Relaxed structures from a DFT study of interstitial O near the interface of amorphous ZrO2 on amorphous Al2O3

They can include metastable forms and reference structures, such as a clean host or a free molecule. Learned potentials proposed many of the starting structures, and made any amorphous part.

A periodic cell (Al52O159Zr40), relaxed in r2SCAN:
251
Lattice="11 0 0 0 11 0 0 0 23.5601" pbc="T T T"
O 0.688 4.5 0.138
Al 3.265 7.126 0.091
Zr 0.005 6.551 0.165
Zr 4.612 2.244 0.426
Zr 1.1 9.458 0.381
O 9.591 3.086 0.52
O 7.056 7.236 0.514
O 2.3 0.142 0.568
O 3.712 5.401 0.554
Zr 8.114 1.773 0.822
Zr 4.473 9.971 1.046
O 10.08 8.279 1.05
Zr 8.018 8.9 1.074
O 1.647 7.543 1.278
O 4.365 7.763 1.418
O 8.589 10.917 1.406
O 7.427 4.973 1.596
O 0.836 1.932 1.659
O 6.299 9.807 1.773
Zr 5.349 5.782 1.874
O 4.327 1.059 1.99
O 4.993 3.657 1.999
O 10.213 5.855 2.113
Zr 10.995 3.794 2.157
O 0.752 9.806 2.389
O 6.948 1.596 2.578
O 3.322 9.857 2.712
Zr 2.081 0.59 2.758
O 1.618 4.309 3.059
Zr 10.643 8.042 3.054
O 8.495 8.929 3.119
Zr 2.975 7.919 3.264
Zr 8.287 5.335 3.405
O 3.942 6.133 3.376
O 6.644 6.701 3.371
Zr 7.421 10.773 3.471
Zr 5.188 2.372 3.589
O 9.491 3.595 3.573
O 1.252 7.047 3.922
O 3.309 1.573 4.119
O 9.088 0.736 4.169
O 6.939 3.906 4.21
O 0.977 0.754 4.45
O 9.399 6.952 4.391
O 6.043 9.555 4.46
Zr 2.662 4.98 4.598
O 4.404 3.897 4.698
Zr 7.464 7.939 4.872
Zr 8.362 2.491 5.018
O 10.907 8.958 4.959
O 6.504 1.411 5.126
O 3.437 8.389 5.169
Zr 10.411 10.833 5.508
O 1.81 3.394 5.642
O 8.459 9.694 5.622
O 7.545 5.963 5.674
Zr 2.341 1.408 5.966
Zr 5.836 4.753 5.973
Zr 10.931 7.145 6.058
O 1.629 5.916 6.164
Zr 4.784 9.463 6.154
O 4.152 0.432 6.329
O 10.04 1.951 6.27
O 10.222 5.165 6.281
O 4.186 5.921 6.446
O 7.73 3.458 6.707
O 6.518 8.31 6.661
O 1.3 10.854 6.744
O 4.897 3.285 7.197
Zr 0.762 4.136 7.224
O 1.127 8.094 7.446
Zr 5.775 1.446 7.469
Zr 8.516 5.248 7.523
O 9.401 7.317 7.629
Zr 7.827 9.707 7.571
O 9.934 10.458 7.57
O 7.799 0.819 7.653
Zr 2.917 6.912 7.672
O 1.591 2.312 7.911
O 6.456 5.343 7.944
O 5.846 10.364 7.93
O 3.78 8.754 7.974
Zr 9.571 1.623 8.252
O 10.034 3.743 8.427
Zr 0.766 9.885 8.436
O 1.538 5.494 8.546
O 4.095 1.063 8.952
Zr 5.139 4.292 9.036
O 6.248 2.484 9.216
O 0.003 0.739 9.523
O 4.102 6.097 9.459
O 8.396 9.264 9.482
Zr 4.336 10.071 9.543
O 8.607 5.588 9.561
O 3.26 3.652 9.714
O 2.218 10.507 9.739
Zr 2.266 1.796 9.789
Zr 9.504 7.443 9.894
O 0.091 8.723 10.041
O 8.957 2.183 10.129
O 5.771 8.519 10.229
O 2.308 7.414 10.4
Zr 2.19 5.326 10.47
O 0.883 3.7 10.639
Zr 9.615 4.066 10.621
O 5.873 10.968 10.709
Zr 5.613 1.914 11.064
O 5.593 4.071 11.072
O 10.663 6.042 11.088
Zr 4.475 7.359 11.227
Zr 7.328 9.619 11.201
O 3.614 9.246 11.416
Zr 10.204 0.867 11.463
O 3.698 1.655 11.47
O 8.536 7.855 11.593
Zr 1.548 8.956 11.591
O 1.297 1.436 11.762
O 8.245 0.349 11.93
O 8.259 4.444 12.15
O 3.253 5.834 12.218
O 6.28 6.562 12.168
O 10.2 2.753 12.275
Al 6.543 4.832 12.276
O 10.945 10.114 12.315
Al 0.907 3.184 12.371
Al 2.738 1.239 12.917
O 6.476 2.114 12.906
Al 10.776 6.263 12.858
O 1.12 7.438 13.041
Al 7.634 7.341 13.111
O 0.726 4.793 13.229
O 7.113 9.103 13.19
O 4.639 8.023 13.398
O 2.11 10.514 13.445
Al 8.111 1.344 13.501
O 2.207 2.882 13.582
O 9.135 6.289 13.689
O 4.25 0.688 13.829
Al 2.665 6.436 13.792
O 9.817 0.757 13.862
O 6.603 4.622 14.048
Al 8.396 4.551 14.15
O 3.323 8.218 14.103
Al 0.309 10.688 14.078
Al 5.639 1.565 14.386
O 8.626 2.82 14.461
Al 3.598 10.117 14.454
O 7.021 0.476 14.71
O 4.321 5.829 14.693
Al 6.855 9.707 14.832
Al 1.498 4.037 14.876
O 6.842 7.275 14.909
O 0.826 1.194 15.129
Al 10.194 2.113 15.106
Al 5.02 7.467 15.131
Al 5.383 4.601 15.312
O 1.901 5.789 15.285
O 5.151 9.492 15.389
O 10.798 9.632 15.4
O 10.806 3.815 15.503
O 5.211 2.814 15.569
O 8.195 9.183 15.866
O 8.422 5.19 15.976
O 3.05 10.8 15.984
Al 8.209 7.312 16.108
O 2.372 3.174 16.205
Al 2.158 1.326 16.264
O 9.976 7.073 16.393
O 9.599 1.214 16.511
Al 10.214 5.168 16.621
Al 9.299 10.415 16.564
Al 0.048 8.452 16.688
O 4.381 7.376 16.79
Al 2.204 6.214 17.011
O 5.833 4.881 17.065
Al 4.335 10.291 17.196
Al 5.477 2.404 17.341
O 1.624 7.902 17.333
O 5.265 0.733 17.456
Al 7.621 4.647 17.511
O 7.219 2.838 17.553
O 0.674 5.484 17.567
O 7.359 7.141 17.686
Al 8.484 1.649 17.769
O 10.339 9.688 17.822
O 8.008 10.968 17.837
O 2.446 1.527 17.968
Al 2.507 3.369 17.995
Al 5.618 7.618 17.987
O 9.542 4.347 18.116
O 3.166 5.178 18.085
O 5.541 9.342 18.198
O 2.961 10.051 18.405
O 4.37 3.158 18.595
Al 4.879 4.977 18.64
Al 2.117 8.636 18.881
Al 6.887 10.212 18.919
O 1.127 3.532 19.157
Al 0.102 5.036 19.243
O 9.109 2.041 19.339
O 7.576 5.099 19.258
O 5.293 6.585 19.355
Al 10.665 10.358 19.435
Al 2.655 0.483 19.469
Al 7.988 6.93 19.467
O 9.721 6.816 19.662
O 7.65 8.815 19.713
O 0.827 0.608 19.765
Al 8.771 3.819 19.782
O 0.658 8.961 19.836
O 1.103 6.22 20.177
O 3.028 7.901 20.168
O 6.668 0.405 20.285
Al 0.958 2.286 20.401
O 2.712 1.983 20.49
O 5.304 4.428 20.454
Al 3.938 3.201 20.591
Al 10.986 7.531 20.606
O 9.416 10.762 20.582
Al 8.229 1.26 20.725
O 10.207 4.231 20.749
O 3.719 10.615 20.769
Al 2.669 6.296 21.014
O 7.79 3.023 21.055
Al 5.684 6.069 21.183
O 7.244 6.929 21.19
O 2.947 4.514 21.353
Al 7.22 8.667 21.421
Al 3.937 8.858 21.392
Al 5.244 0.27 21.453
O 5.03 2.211 21.6
O 5.635 9.344 21.706
Al 6.34 3.45 21.854
O 4.294 6.94 21.943
O 0.402 2.399 22.102
O 0.029 8.058 22.303
Al 9.489 10.607 22.336
O 8.427 0.995 22.493
Al 10.302 3.843 22.556
O 6.333 5.056 22.608
O 8.369 9.27 22.607
O 1.921 6.345 22.665
O 9.375 5.495 22.948
O 3.082 8.913 23.045
Al 2.455 4.538 23.123
O 0.03 10.946 23.074
O 5.084 0.341 23.23
O 2.727 2.766 23.439
Al 1.237 1.521 23.488
O 6.557 2.69 23.507
Al 7.707 5.696 23.521

A periodic cell (Al52O159Zr40), relaxed in r2SCAN:
251
Lattice="11 0 0 0 11 0 0 0 23.5601" pbc="T T T"
O 0.699 4.499 0.138
Al 3.275 7.127 0.092
Zr 0.017 6.549 0.163
Zr 4.627 2.243 0.422
Zr 1.107 9.457 0.384
O 9.603 3.082 0.513
O 7.083 7.245 0.497
O 2.307 0.142 0.577
O 3.719 5.4 0.558
Zr 8.129 1.769 0.82
Zr 4.481 9.973 1.048
O 10.095 8.279 1.055
Zr 8.036 8.904 1.072
O 1.663 7.542 1.272
O 4.376 7.763 1.419
O 8.602 10.92 1.42
O 7.435 4.976 1.593
O 0.846 1.932 1.666
O 6.311 9.807 1.767
Zr 5.347 5.776 1.877
O 4.338 1.062 1.992
O 5.003 3.657 1.996
O 10.215 5.855 2.112
Zr 0 3.796 2.158
O 0.766 9.796 2.397
O 6.96 1.601 2.584
O 3.336 9.861 2.717
Zr 2.087 0.588 2.767
O 1.615 4.314 3.067
Zr 10.646 8.038 3.062
O 8.497 8.928 3.121
Zr 2.972 7.918 3.251
Zr 8.285 5.333 3.399
O 3.939 6.132 3.375
O 6.646 6.698 3.368
Zr 7.421 10.772 3.463
Zr 5.184 2.375 3.588
O 9.49 3.591 3.571
O 1.254 7.043 3.908
O 3.299 1.589 4.118
O 9.079 0.73 4.197
O 6.938 3.914 4.214
O 9.387 6.948 4.396
O 0.984 0.742 4.47
O 6.045 9.556 4.459
Zr 2.651 4.997 4.609
O 4.399 3.906 4.688
Zr 7.452 7.94 4.875
Zr 8.355 2.497 5.024
O 10.905 8.957 4.966
O 6.49 1.423 5.135
O 3.426 8.378 5.161
Zr 10.413 10.83 5.521
O 1.806 3.4 5.645
O 8.464 9.671 5.638
O 7.51 5.974 5.7
Zr 2.344 1.413 5.98
Zr 5.81 4.754 5.978
Zr 10.88 7.15 6.078
Zr 4.769 9.447 6.15
O 1.58 5.923 6.167
O 4.158 0.418 6.284
O 10.042 1.973 6.276
O 10.173 5.172 6.288
O 4.141 5.906 6.444
O 7.699 3.455 6.713
O 6.499 8.31 6.665
O 1.308 10.863 6.78
O 4.85 3.255 7.181
Zr 0.723 4.13 7.21
Zr 5.76 1.424 7.427
Zr 8.477 5.25 7.538
O 1.091 8.096 7.454
O 7.79 0.815 7.631
O 9.362 7.335 7.643
Zr 7.815 9.701 7.576
O 9.931 10.463 7.575
Zr 2.864 6.911 7.678
O 1.559 2.332 7.915
O 5.825 10.368 7.928
O 6.41 5.303 7.968
O 3.752 8.752 7.968
Zr 9.558 1.626 8.251
O 9.995 3.751 8.43
O 1.518 5.465 8.546
Zr 0.749 9.878 8.46
O 3.978 1.02 8.874
Zr 5.08 4.225 9.021
O 6.173 2.431 9.218
O 4.084 6.071 9.415
O 0.009 0.753 9.521
O 8.399 9.319 9.495
Zr 4.307 10.065 9.539
O 8.584 5.606 9.567
Zr 2.243 1.784 9.782
O 3.2 3.655 9.772
O 2.193 10.44 9.831
Zr 9.462 7.464 9.922
O 0.06 8.72 10.047
O 8.929 2.182 10.118
O 5.786 8.518 10.153
O 2.29 7.426 10.286
Zr 2.117 5.352 10.492
Zr 9.594 4.078 10.62
O 0.807 3.743 10.651
O 5.819 10.978 10.683
Zr 5.624 1.916 11.115
O 5.576 4.071 11.065
O 10.627 6.094 11.122
Zr 4.482 7.288 11.072
Zr 7.28 9.648 11.185
Zr 10.172 0.871 11.458
O 3.705 1.607 11.455
O 3.681 9.132 11.464
O 8.432 7.884 11.59
Zr 1.562 8.957 11.58
O 1.277 1.458 11.761
O 8.191 0.382 11.937
O 8.225 4.455 12.127
O 3.25 5.921 12.199
O 6.163 6.578 12.196
O 10.161 2.748 12.264
Al 6.51 4.845 12.281
O 10.931 10.116 12.282
Al 0.868 3.197 12.374
Al 2.73 1.232 12.911
Al 10.764 6.308 12.911
O 6.45 2.155 12.951
O 1.149 7.464 13.025
Al 7.532 7.373 13.109
O 0.657 4.795 13.241
O 6.941 9.125 13.164
O 2.104 10.473 13.38
Al 8.1 1.391 13.515
O 2.224 2.912 13.532
O 9.046 6.342 13.638
O 9.809 0.768 13.835
Al 2.762 6.582 13.811
O 4.219 0.663 13.856
O 6.634 4.664 14.05
Al 0.308 10.686 14.031
Al 8.411 4.597 14.114
O 3.529 8.198 14.154
Al 5.598 1.563 14.418
Al 3.555 10.018 14.428
O 8.659 2.868 14.462
O 4.401 5.899 14.649
O 7.017 0.509 14.711
Al 1.567 4.045 14.845
Al 6.827 9.75 14.821
O 6.729 7.326 14.897
O 0.855 1.175 15.07
Al 10.224 2.104 15.083
Al 4.89 7.564 15.195
Al 5.413 4.659 15.304
O 2.019 5.762 15.262
O 10.777 9.64 15.348
O 5.168 9.511 15.436
O 5.211 2.875 15.541
O 10.886 3.754 15.505
O 10.732 6.792 15.687
O 8.18 9.198 15.809
O 8.492 5.295 15.97
O 2.998 10.728 15.964
Al 8.059 7.35 16.106
Al 2.172 1.293 16.242
O 2.41 3.14 16.177
O 9.603 1.202 16.473
Al 9.328 10.398 16.529
Al 10.324 5.091 16.578
Al 0.164 8.502 16.627
O 9.78 7.321 16.753
O 4.315 7.384 16.864
Al 2.247 6.223 17.003
O 5.883 4.901 17.055
Al 4.333 10.296 17.162
O 5.25 0.759 17.306
Al 5.492 2.426 17.294
O 1.664 7.907 17.361
O 7.244 2.833 17.499
Al 7.684 4.632 17.478
O 0.715 5.479 17.595
Al 8.492 1.628 17.738
O 7.295 7.2 17.704
O 10.448 9.772 17.774
O 8.03 10.94 17.822
O 2.458 1.513 17.953
Al 2.536 3.354 17.97
Al 5.567 7.651 18.043
O 9.57 4.311 18.069
O 3.201 5.151 18.061
O 5.537 9.382 18.225
O 2.986 10.06 18.413
O 4.411 3.146 18.583
Al 4.916 4.97 18.627
Al 2.135 8.65 18.896
Al 6.927 10.194 18.931
O 1.164 3.524 19.154
Al 0.145 5.027 19.25
O 7.613 5.1 19.216
O 9.101 2.034 19.313
O 5.279 6.576 19.381
Al 10.698 10.378 19.417
Al 2.678 0.487 19.468
Al 7.994 6.928 19.464
O 9.723 6.81 19.683
O 7.676 8.809 19.734
O 0.859 0.616 19.788
Al 8.799 3.813 19.757
O 0.663 8.966 19.837
O 1.12 6.224 20.188
O 3.042 7.913 20.184
O 6.683 0.41 20.27
Al 0.996 2.292 20.409
O 5.348 4.417 20.448
O 2.75 1.989 20.483
Al 3.974 3.205 20.582
Al 10.995 7.536 20.605
O 9.438 10.771 20.564
Al 8.246 1.264 20.715
O 10.234 4.218 20.73
O 3.737 10.62 20.779
Al 2.687 6.302 21.018
O 7.825 3.034 21.055
Al 5.685 6.061 21.194
O 7.247 6.912 21.186
O 2.982 4.519 21.352
Al 7.235 8.649 21.438
Al 3.952 8.868 21.403
Al 5.266 0.272 21.452
O 5.058 2.21 21.6
O 5.656 9.345 21.71
Al 6.369 3.448 21.852
O 4.307 6.944 21.958
O 0.425 2.403 22.104
O 0.046 8.059 22.307
Al 9.508 10.608 22.317
O 8.438 0.989 22.486
Al 10.315 3.841 22.549
O 6.337 5.051 22.618
O 8.394 9.27 22.604
O 1.934 6.341 22.666
O 9.387 5.489 22.939
Al 2.469 4.537 23.12
O 3.094 8.918 23.052
O 0.04 10.948 23.076
O 5.097 0.341 23.231
O 2.741 2.765 23.44
Al 1.249 1.522 23.495
O 6.576 2.688 23.508
Al 7.719 5.695 23.517

A periodic cell (Al52O159Zr40, charge +1, net moment 1 μB), relaxed in r2SCAN:
251
Lattice="11 0 0 0 11 0 0 0 23.5601" pbc="T T T"
O 0.677 4.502 0.139
Al 3.259 7.127 0.09
Zr 10.995 6.551 0.162
Zr 4.599 2.248 0.426
Zr 1.09 9.458 0.373
O 9.582 3.086 0.52
O 7.04 7.23 0.53
O 2.292 0.141 0.573
O 3.705 5.402 0.557
Zr 8.103 1.778 0.822
O 10.062 8.279 1.046
Zr 4.458 9.976 1.046
Zr 8.003 8.896 1.066
O 1.627 7.546 1.287
O 4.348 7.764 1.426
O 8.568 10.922 1.431
O 7.417 4.967 1.597
O 0.826 1.928 1.665
O 6.285 9.803 1.772
Zr 5.338 5.785 1.874
O 4.322 1.063 1.994
O 4.982 3.661 2.01
O 10.195 5.852 2.116
Zr 10.978 3.789 2.152
O 0.741 9.809 2.386
O 6.95 1.607 2.604
O 3.315 9.858 2.723
Zr 2.07 0.584 2.76
O 1.611 4.308 3.045
Zr 10.634 8.049 3.041
O 8.483 8.927 3.121
Zr 2.963 7.92 3.266
Zr 8.278 5.332 3.395
O 3.931 6.135 3.386
O 6.635 6.694 3.381
Zr 7.418 10.77 3.449
Zr 5.181 2.376 3.591
O 9.478 3.586 3.576
O 1.237 7.05 3.923
O 3.316 1.552 4.132
O 9.062 0.726 4.221
O 6.932 3.912 4.223
O 9.383 6.951 4.393
O 0.975 0.742 4.463
O 6.048 9.571 4.473
Zr 2.642 4.977 4.58
O 4.389 3.897 4.71
Zr 7.449 7.937 4.877
O 10.903 8.961 4.946
Zr 8.347 2.498 5.034
O 6.479 1.441 5.176
O 3.436 8.382 5.185
Zr 10.415 10.819 5.516
O 1.788 3.377 5.618
O 7.515 5.971 5.705
O 8.48 9.65 5.66
Zr 2.351 1.409 5.965
Zr 5.812 4.752 5.981
Zr 10.892 7.128 6.028
O 1.58 5.901 6.139
Zr 4.782 9.467 6.16
O 10.057 1.982 6.292
O 10.167 5.153 6.278
O 4.158 0.442 6.38
O 4.149 5.904 6.483
O 7.681 3.459 6.726
O 6.499 8.318 6.674
O 1.33 10.841 6.758
O 4.875 3.279 7.218
Zr 0.714 4.096 7.176
O 1.078 8.098 7.41
Zr 5.798 1.455 7.457
Zr 8.48 5.24 7.538
Zr 2.855 6.929 7.642
Zr 7.839 9.685 7.585
O 9.967 10.453 7.584
O 7.82 0.806 7.664
O 9.366 7.307 7.651
O 1.614 2.306 7.917
O 6.417 5.364 7.976
O 3.759 8.759 7.968
O 5.862 10.367 7.965
Zr 9.595 1.597 8.259
O 10.011 3.73 8.438
Zr 0.817 9.886 8.43
O 1.512 5.441 8.5
Zr 5.101 4.299 9.036
O 4.16 1.063 9.05
O 6.263 2.528 9.222
O 0.047 0.724 9.537
O 4.008 6.178 9.509
O 8.45 9.276 9.505
Zr 4.372 10.019 9.549
O 8.591 5.577 9.587
O 3.232 3.685 9.72
Zr 2.271 1.78 9.802
O 2.257 10.506 9.775
Zr 9.488 7.419 9.879
O 8.991 2.149 10.146
O 1.981 7.493 10.06
O 0.102 8.696 10.074
O 5.873 8.497 10.218
Zr 2.104 5.312 10.419
O 0.886 3.656 10.629
Zr 9.619 4.042 10.618
O 5.821 10.913 10.852
Zr 5.584 1.891 11.023
O 5.554 4.118 11.082
O 10.71 6.008 11.058
Zr 4.726 7.226 11.249
Zr 7.383 9.633 11.228
O 3.589 8.961 11.275
Zr 10.228 0.887 11.475
O 3.68 1.724 11.494
O 8.585 7.846 11.608
Zr 1.535 8.954 11.63
O 1.304 1.431 11.792
O 8.264 0.361 11.933
O 3.163 6.037 12.096
O 8.294 4.401 12.158
O 6.395 6.496 12.203
O 10.228 2.77 12.296
Al 6.587 4.732 12.306
O 10.971 10.116 12.314
Al 0.935 3.185 12.38
Al 10.788 6.247 12.835
Al 2.75 1.252 12.937
O 6.478 2.147 12.871
O 1.089 7.465 13.027
Al 7.712 7.329 13.143
O 0.808 4.824 13.197
O 7.166 9.085 13.201
O 4.708 8.046 13.369
O 2.146 10.492 13.419
Al 8.121 1.358 13.494
O 2.232 2.897 13.595
O 9.178 6.255 13.685
O 4.267 0.687 13.813
Al 2.658 6.46 13.762
O 9.835 0.759 13.852
O 3.367 8.222 14.017
O 6.633 4.596 14.075
Al 0.326 10.691 14.085
Al 8.427 4.541 14.191
Al 5.647 1.587 14.356
O 8.637 2.808 14.473
Al 3.631 10.117 14.457
O 4.341 5.819 14.595
O 7.021 0.489 14.681
Al 6.868 9.724 14.829
Al 1.525 4.059 14.882
O 6.878 7.253 14.906
O 0.853 1.194 15.111
Al 10.214 2.114 15.101
Al 5.053 7.456 15.097
Al 5.379 4.598 15.306
O 1.93 5.816 15.277
O 5.168 9.483 15.371
O 10.817 9.631 15.397
O 10.816 3.837 15.465
O 5.202 2.808 15.562
O 8.202 9.195 15.867
O 8.441 5.187 15.983
O 3.07 10.811 15.976
Al 8.217 7.332 16.131
O 2.375 3.185 16.209
Al 2.171 1.336 16.265
O 9.981 7.083 16.395
O 9.623 1.219 16.512
Al 10.224 5.177 16.623
Al 9.305 10.424 16.574
O 4.392 7.34 16.744
Al 0.058 8.458 16.694
Al 2.224 6.227 17.012
O 5.832 4.882 17.053
Al 4.326 10.309 17.217
Al 5.484 2.403 17.339
O 1.635 7.911 17.337
O 5.287 0.729 17.482
O 7.227 2.843 17.536
Al 7.623 4.65 17.509
O 0.69 5.489 17.555
O 7.354 7.142 17.684
Al 8.495 1.659 17.765
O 10.347 9.694 17.823
O 8.012 10.978 17.831
O 2.458 1.531 17.967
Al 2.516 3.376 18.001
Al 5.607 7.609 17.969
O 9.556 4.354 18.119
O 3.174 5.182 18.086
O 5.528 9.332 18.18
O 2.951 10.061 18.406
O 4.378 3.159 18.59
Al 4.886 4.974 18.642
Al 2.11 8.645 18.892
Al 6.867 10.228 18.902
O 1.131 3.537 19.153
Al 0.108 5.037 19.237
O 9.102 2.05 19.341
O 7.574 5.1 19.252
O 5.289 6.588 19.346
Al 10.662 10.367 19.439
Al 2.648 0.492 19.476
Al 7.977 6.939 19.468
O 9.71 6.831 19.66
O 7.632 8.829 19.701
O 0.822 0.62 19.762
Al 8.773 3.827 19.787
O 0.653 8.97 19.845
O 1.097 6.229 20.173
O 3.026 7.906 20.17
O 6.659 0.411 20.281
Al 0.952 2.297 20.404
O 2.708 1.992 20.492
O 5.3 4.434 20.455
Al 3.935 3.209 20.599
Al 10.976 7.537 20.606
O 9.409 10.77 20.582
Al 8.221 1.266 20.727
O 10.213 4.236 20.748
O 3.711 10.621 20.771
Al 2.661 6.301 21.015
O 7.793 3.032 21.066
Al 5.676 6.076 21.184
O 7.233 6.941 21.187
O 2.94 4.519 21.357
Al 7.209 8.682 21.409
Al 3.93 8.863 21.395
Al 5.238 0.275 21.455
O 5.027 2.218 21.607
O 5.627 9.353 21.711
Al 6.338 3.455 21.858
O 4.287 6.946 21.947
O 0.393 2.399 22.105
O 0.025 8.062 22.305
Al 9.48 10.61 22.334
O 8.413 0.992 22.499
Al 10.295 3.844 22.554
O 6.325 5.063 22.608
O 8.357 9.273 22.607
O 1.912 6.349 22.669
O 9.364 5.496 22.948
O 3.073 8.915 23.049
Al 2.445 4.54 23.125
O 0.017 10.949 23.081
O 5.073 0.347 23.234
O 2.715 2.768 23.444
Al 1.227 1.522 23.491
O 6.548 2.698 23.518
Al 7.699 5.696 23.523
